First-principles data

We ran r2SCAN+rVV10//rev-vdW-DF2 on the reaction (MeCp)* + O* → cyclo[C(CH2)CHCHCHCH]* + OH* on Ru(0001) (remark: the same calculation in rev-vdW-DF2 missed its lab check) and found that its barrier height from the separately adsorbed reactants is 1.34 eV.
We ran optB88-vdW//rev-vdW-DF2 on cyclo[CCCHCHCHCH]* + O* → cyclo[CCCCHCHCH]* + OH* on Ir(211) (remark: the same calculation in rev-vdW-DF2 missed its lab check; the barrier may be too low, as DFT didn't follow the whole path) and found that its barrier height from the separately adsorbed reactants is 1.82 eV.
We ran optB88-vdW//rev-vdW-DF2 on the surface reaction N<sub>2</sub>H<sub>4</sub>* + Br* ⟶ NH<sub>2</sub>NH* + HBr* on the Mo(110) slab (remark: the same calculation in rev-vdW-DF2 missed its lab check; only an estimate, as no saddle converged) and found that its barrier height from the separately adsorbed reactants is 1.84 eV.
We ran r2SCAN+rVV10//rev-vdW-DF2 on the elementary step hfac* + NH<sub>3</sub>* → H(hfac)* + NH<sub>2</sub>* over Rh(211) (Hhfac: hexafluoroacetylacetone (enol), hfac: hexafluoroacetylacetonate) (remark: the same calculation in rev-vdW-DF2 missed its lab check; a lower minimum lies just before the saddle; the slab's lower magnetic state isn't used) and found that its barrier height from the separately adsorbed reactants is 0.96 eV.